DFT results

## RhSi (Pnma), S trapped at a vacancy of Si, S next to 6 Rh and 2 Si
DFT (r2SCAN) results
S vibrational energy ħω (lowest of three modes, frozen host lattice): 31 meV
second-lowest of the three local vibrational mode energies of S (host atoms fixed): 36 meV
highest of the three localised-mode energies of sulfur (frozen host): 39 meV

## tantalum heminitride (No. 162), sulfur diffusing interstitially, at rest S takes a site of N and pushes that atom out, at the highest saddle for diffusion in three dimensions, S next to 6 Ta and 1 N, host N displaced off the lattice sites
DFT (r2SCAN) results
S vibrational energy ħω (lowest of three modes, frozen host lattice): 46 meV
second-lowest of the three local vibrational mode energies of S (host atoms fixed): 54 meV
highest of the three localised-mode energies of sulfur (frozen host): 57 meV